{"compound": "4H-SiC", "system": "Si-site Al paired with Si-site B, 4H polytype, charge -1, spin 1/2, on the hexagonal site of Si and the quasi-cubic site of Si, about Cs symmetry, nucleus: C with 3 Si at 1.86 Å, with the most spin", "method": "PBEsol on HSE06 geometries", "isotropic ¹³C hyperfine coupling constant [MHz]": 62.4, "b(¹³C) (where A∥ = a + 2b) [MHz]": 44.1, "N↑ − N↓ in the atom's Voronoi cell [electrons]": 0.494}
{"compound": "cubic diamond (C)", "system": "W on a lattice site, charge +1, spin 1/2, about D2d symmetry, nucleus: C with 4 C at 1.53 to 1.56 Å, 2.97 Å from the atom with the most spin, mean of 4 alike", "method": "DD-PBE0 on HSE06 geometries", "isotropic ¹³C hyperfine coupling constant [MHz]": -1.51, "b(¹³C) (where A∥ = a + 2b) [MHz]": 0.55, "N↑ − N↓ in the atom's Voronoi cell [electrons]": -0.001}